Computed values

When Ni$_{4}$TiHf$_{2}$Ge$_{4}$ [Immm, no. 71] is calculated with HSE, the volume per atom is 14.4 Å3/atom.
When Al$_{2}$Rh$_{3}$Ru$_{3}$ [Pmmm, no. 47] is calculated with HSE, the volume per atom is 13.5 Å3/atom.
When Ta$_{2}$Se$_{3}$ [P2$_{1}$/m, no. 11] (ε$_{biax}$ = +1.5% in the (001) plane) is calculated with HSE, the density of states within about 0.2 eV of the Fermi energy is 0.273 states/eV per atom, the E$_{strain}$ is 2.517 meV/atom and the average in-plane normal stress (+ tensile, − compressive) is 1.543 GPa.
When InHg$_{2}$AgSe$_{4}$ [C2, no. 5] is calculated with LDA, the calculated bandgap energy is 0.00 eV.